First-principles data

H diffusion along the Σ11 (113)[1-10] symmetric tilt grain boundary in fcc Cu | RPBE (remark: the same calculation in r2SCAN missed its lab check) | interstitial H migration energy along [1-10]: 0.25 eV | interstitial H migration energy along [33-2]: 0.29 eV
H diffusion along the coincidence interface of Ru(0001) with Ta-terminated WC-type TaN(0001), 16:13 surface unit cells, twist angle 13.9°, in-plane strain in TaN of 2.2% and 2.2% | PBEsol (remark: the same calculation in r2SCAN missed its lab check; an idealized interface) | interstitial H migration energy along [2-1-10]: 0.82 eV | interstitial H migration energy along [01-10]: 0.82 eV